formula; space group; case; theory; remark; result
cubic silicon; Fd-3m; Si-site Hf at a full 60° dislocation, Burgers vector 1/2⟨110⟩, line along ⟨110⟩, glide plane (111), core structure: glide set, with a 5/7 ring and its core atoms paired along the line, one defect per 15.4 Å of line; DFT (r2SCAN); "this method missed its lab check; the clean dislocation would itself be charged"; E_b to the dislocation (q = 0, E_b > 0 attractive) 1.51 eV
hydroxylated monoclinic ZrO2(-111) at 2.3 terminal OH nm⁻², 2.3 bridging OH nm⁻² and 2.3 H2O nm⁻²; -; etch step *Zr + *OH + HF(g) + NH3(g) → *Zr-F + H2O(g) + NH3(g) (HF turning OH into H2O, with NH3 as the proton's relay), computational cell spanning 1.33 nm² in the surface plane; r2SCAN+rVV10; -; change in outward dipole moment per cell after the reaction step and removal of any gaseous product, relative to the surface before the step 0.02 e Å
bare Mo(110) surface; -; "band of the Mo-N stretch of N bonded to two C and two Mo (mixed with the skeletal bend at N bonded to two C and two Mo; one mode per cell) at the reacting site after the step NMe2* → MeN=CH2* + H* (earlier: NMe2 is adsorbed alone), cell covering 1.1 square nanometres"; rev-vdW-DF2; "not checked against measurements; the product may have lower forms"; per-cell infrared absorption intensity for light polarized normal to the surface 0.1 km/mol
MgO; Fm-3m; Pd on Mg's site, charge +1, spin 1/2, about D4h symmetry; PBEsol on HSE06 geometries; -; "total spin population on the Mg atoms 0.02 electrons; total spin population on the O atoms 0.43 electrons; total spin population on the Pd atoms 0.55 electrons"
α-alumina; R-3c; defect pair of substitutional Hf on the Al site and an Al-site vacancy (Hf_Al–V_Al), charge 0, spin 1, about C1 symmetry, nucleus: Al with 6 O at 1.84 to 1.99 Å, 3.38 Å from the atom with the most spin; hybrid DFT (HSE06); the isotropic part lacks core polarization; "smallest-magnitude principal value of the ²⁷Al hyperfine tensor -8.73 MHz; intermediate-magnitude principal component of A(²⁷Al) -10.2 MHz; largest-magnitude principal value of the ²⁷Al hyperfine tensor -10.8 MHz"
near-interface V_O–H complex for SiO2 on polar-face 4H-SiC; -; 2.6 Å deep in amorphous SiO2 measured from interface 1, SiO2 on the (0001) Si face of 4H-SiC; DFT (r2SCAN); "one site in one model; the passivant doesn't stay bonded at the defect; this method missed its lab check"; "r(Si-H) at charge 0 1.488 Å; harmonic Si–H stretching wavenumber in charge state 0 2179 1/cm; anharmonic ν(Si-H), q = 0 2109 1/cm; harmonic ν̃(Si–D) for defect charge 0 1568 1/cm; anharmonic Si–D stretching-mode wavenumber (q = 0) 1531 1/cm"
α-quartz silica; -; defect pair of substitutional P on the Si site and the H interstitial (P_Si–H_i), net spin moment: 1 μB for charge +1, 0 μB for charge 0, metastable defect configuration for charge +1; HISS; "one charge is never the lowest (negative U); other motions may carry the capture; one vibration describes it poorly; such barriers missed their lab check, and real ones can be far lower"; electron capture barrier from Marcus theory (initial charge state +1) 0.32 eV
the fifth transition state in the aqueous cleavage of the Si-N bond of Si(NH2)2(OH)-NHSiH3 (a cluster model of silicon nitride) by acid hydrolysis with H3O⁺; -; "2 further explicit waters, etchant at 1 mol/L, associative path; at this point: Si-N breaks"; ωB97M-V/SMD//B3LYP-D4; -; "Wiberg bond index (WBI) for the Si-N bond to the departing group 0.17; partial charge on the central Si from IAO population analysis 1.82 e; partial charge on the leaving nitrogen from intrinsic atomic orbital analysis -0.98 e"
aqueous conversion of [HgBr(H2O)4]⁺ (distorted square pyramidal, singlet) to [HgBr(H2O)3]⁺ (tetrahedral, singlet); -; H₂O(l) used to balance the equation; PBE0-D3(BJ)/SMD//B3LYP-D4 with no outer waters; not checked against measurements; standard Gibbs energy difference (products − reactants) at 25 °C 0.1 kJ/mol
a Ga vacancy with added 2 H near the interface of SiO2 on the polar faces of GaN; -; 3.3 Å into the GaN from interface 1, the Ga face, (0001), of GaN against SiO2; TASK; "one site in one model; the same calculation in HSE06 missed its lab check"; defect transition level (0/-1) above E_V of GaN 0.16 eV
alpha-quartz germanium dioxide; -; defect pair of substitutional Hf on the Ge site and substitutional N on the O site (Hf_Ge–N_O), most stable configuration of each charge state; hybrid DFT (HSE06); "the pair may not be bound; the supercell may bias an open shell's anisotropy; not checked against measurements"; "minimum principal component of the elastic dipole tensor for q = 0 (positive = expansive) 1.9 eV; second-largest principal component of the elastic dipole tensor for charge state 0 (positive if the defect expands the lattice) 4.4 eV; elastic dipole tensor, max. principal value (q = 0, > 0 for expansion) 8.1 eV"
Ge(111) surface with every top-layer Ge atom singly H-terminated; -; reaction Ge-H* + TiCl4 → Ge-TiCl3* + HCl (ligand exchange on a hydrogen-ended surface), cell cross-section 1.25 nm² parallel to the surface; rev-vdW-DF2//r2SCAN+rVV10; not checked against measurements; "activation energy with respect to the adsorbed reactant 1.56 eV; ΔE_TS with reactants at infinite separation as reference 1.27 eV; reverse activation energy from the adsorbed products 0.62 eV; overall energy barrier including desorption (largest rise from any state to a later one) 1.56 eV"
hydroxylated monoclinic HfO2(-111), with 2.3 terminal OH and 2.3 bridging OH per nm²; -; F atom (bonded to C) of intact adsorbed CF2, coverage 0.76 per nm²; r2SCAN+rVV10; "at best metastable, as a reacted form is lower; a bond of the surface opens"; "fluorine–carbon bond length 1.36 Å; height along the surface normal, measured from the adsorbate-free slab's topmost heavy atom 1.0 Å"
tetragonal dimolybdenum nitride; I41/amd; Os interstitial (Os_i); optB86b-vdW on r2SCAN geometries; "not checked against measurements; the host's order may not be its lowest; the perfect host can distort, which makes this less sure; a lower, disordered structure isn't counted"; dissolution energy of Os, referenced to bulk Os 6.11 eV
4H-silicon carbide; P63mc; defect pair of substitutional Ga on the Si site and a C-site vacancy (Ga_Si–V_C), 4H polytype, charge 0, spin 1/2, on the hexagonal site of Si and the quasi-cubic site of C, about Cs symmetry, nucleus: Si with 3 C at 1.87 to 1.91 Å, 3.19 Å from the atom with the most spin, mean of 2 alike; r2SCAN on HSE06 geometries; -; net spin within the atom's Voronoi cell 0.105 electrons
Ruddlesden-Popper Sr5Ti4O13 with 1 La for Sr and 1 Al for Ti in 2 formula units; -; lowest arrangement found, stress-free, space group C2, the ideal Ruddlesden-Popper cell's axes a ≤ b; DFT (LDA); "the same calculation in PBEsol on the r2SCAN+rVV10 structure missed its lab check; its symmetry isn't settled"; "electronic contribution to the permittivity along a 5.64; ε_∞ (E ∥ b) 5.59; electronic (ion-clamped) permittivity along c 5.44"
HZO; Pc; substitutional S on the O site (S_O), polar o-phase, alternating Hf/Zr (001) layers, q = -1, 3-coordinate O site, defect point group C1; RPBE at r2SCAN's lattice; -; ⟨d(S–Zr)⟩ over 2 Zr neighbors of the defect S 2.388 Å
a-InGaZnO (In:Ga:Zn = 3:2:1); -; 12 Zn atoms, no defects, quench #7; DFT (r2SCAN); "not checked against measurements; a learned potential made the glass"; site-averaged Zn 1s binding energy shift ΔE_B neglecting final-state effects for the 10 atoms with a first coordination shell of 4 O, relative to the overall Zn average 0.10 eV
Pd_2/ML-MoSe2 (ML = monolayer); -; most stable structure located, not reacted with the substrate; rev-vdW-DF2; the same calculation in r2SCAN+rVV10 missed its lab check; "per-atom dissociation energy of the supported cluster into isolated adatoms 0.05 eV; energy cost of splitting off one atom as an isolated adatom 0.10 eV; energy per atom relative to the bulk metal 1.81 eV; binding energy per atom relative to free atoms (positive = bound) 2.22 eV"
Ti-doped GaN (P63mc, 6.25% of Ga sites substituted, 2.7×10²¹ cm⁻³); -; neutral dopant superlattice, lattice fixed at the undoped r2SCAN value, C_s site, without SOC; DFT (r2SCAN); "the same calculation in HSE06 missed its lab check; another form is close in energy, and other methods may prefer it; the band is ill-defined, so it's taken as rigid; dopant states pin the Fermi level, so the carrier count is an estimate"; "Fermi level relative to the valence band maximum 3.168 eV; doping-induced increase in optical bandgap 0.910 eV"
β-phase Si3N4(0001) at coverages of 6.0 NH2 nm⁻² and 6.0 NH nm⁻²; -; reaction N-H* + SiH2Me2 → N-SiHMe2* + H2 (first ligand exchange), calculated in a cell of 1.50 square nanometers; r2SCAN+rVV10; not checked against measurements; "energy of adsorption of the unreacted species (exothermic taken as negative) -0.35 eV; overall reaction energy ΔE (isolated reactants → isolated products) -0.69 eV; reaction energy from separated reactants to separated products at the most favorable site found -0.76 eV; reaction energy from isolated reactants to adsorbed products (before desorption) -0.75 eV; desorption energy E_des of the gaseous product 0.06 eV"
isolated Zr atom on free-standing monolayer h-BN with a four-atom hole (one N and its 3 neighbours) passivated by one H on each of its 6 rim atoms; -; relaxed adsorption geometry; r2SCAN+rVV10; this method missed its lab check; absolute out-of-plane displacement from the sheet mid-plane 2.13 Å
a-InGaZnO (In:Ga:Zn = 10:1:1); -; "In atom (bonded to 6 O; 3.49 Å from the defect) at an O vacancy holding two H (charge +2; as one H on metal and a hydroxyl; the missing O was bonded to 2 Ga and 1 Zn; nearest metals Ga at 1.8 Å, Zn at 1.9 Å, Ga at 2.8 Å, Ga at 3.2 Å and In at 3.5 Å)"; DFT (r2SCAN); "such values missed their lab check, which had only other elements; a learned potential made the glass"; "quadrupole coupling constant C_Q of ¹¹⁵In -256 MHz; electric field gradient asymmetry parameter 0.68"
hydroxylated (010) face of beta-Ga2O3 bearing 5.8 terminal and 5.8 bridging OH groups per square nanometer; -; "Sn atom (in C4H12N2Sn; bonded to 2 N, and to 4 O of the surface) of the adsorbed product of the step O-H* + O-Sn(NMe2)3* → (O)2Sn(NMe2)2* + HNMe2 (earlier: Sn(NMe2)4 binds at O-H and loses NMe2 as HNMe2), adsorbed at a surface density of 0.73 × 10¹⁴ per cm²"; r2SCAN+rVV10; the product may have lower forms; "minimum Sn–N bond length 2.04 Å; longest Sn–N bond length 2.07 Å; shortest adsorbate–surface Sn–O distance 2.09 Å; longest adsorbate–surface Sn–O bond 2.21 Å; height along the surface normal, measured from the adsorbate-free slab's topmost heavy atom 0.0 Å"